{"compound": "ZrHg2 intermetallic", "space_group": "#123", "system": "(101) slab", "method": "r2SCAN meta-GGA", "E_vac − E_F [eV]": 3.60}
{"compound": "BaLuYSn2Se(001) surface", "space_group": "#59", "method": "r²SCAN+rVV10", "E_vac − E_F [eV]": 1.64}
{"compound": "Ba4Pm2Cu5TaO14(101) surface", "space_group": "#127", "method": "r2SCAN meta-GGA", "E_vac − E_F [eV]": 4.22}
{"compound": "Cs2PtAu2 intermetallic", "space_group": "#64", "system": "(010) slab", "method": "r²SCAN+rVV10", "E_vac − E_F [eV]": 1.60}
{"compound": "ZrTaOs2 intermetallic", "space_group": "#225", "system": "(111) slab", "method": "r²SCAN+rVV10", "E_vac − E_F [eV]": 3.24}
{"compound": "scandium tungsten boride (ScW3B4)", "space_group": "#38", "system": "(100) slab", "method": "r2SCAN meta-GGA", "E_vac − E_F [eV]": 2.77}
{"compound": "Ni2CuZn2Ga intermetallic", "space_group": "#123", "system": "(102) slab, without spin polarization", "method": "r2SCAN meta-GGA", "E_vac − E_F [eV]": 4.59}
{"compound": "LaCoGe2", "space_group": "Cmcm", "system": "(110) surface", "method": "r2SCAN meta-GGA", "E_vac − E_F [eV]": 3.03}